compound, symmetry, theory, result
MnBiSbO₆, "P312, No. 149", DFT-PBEsol, density of states within about 0.4 eV of the Fermi level 0.242 states/eV per atom; spin polarisation near the Fermi level 48.25 %; largest spin moment on one atom 2.830 μB
CdZn₃S₃Se, "R3m, No. 160", DFT-PBEsol, elastic constant C13 43.98 GPa; elastic constant C33 130.8 GPa; elastic constant C44 22.61 GPa; Poisson's ratio (Hill average) 0.327; longitudinal speed of sound in a polycrystal 4.721 km/s; transverse speed of sound in a polycrystal 2.392 km/s